DFT results

## HfCuSiAs in P4/nmm, (101) slab, outermost layer As, subsurface CuSi
DFT (r2SCAN) results
workfunction: 4.98 eV

## TaNiB₂ in Pnma, (100) slab, outermost layer Ta, subsurface B
DFT (r2SCAN) results
workfunction: 4.08 eV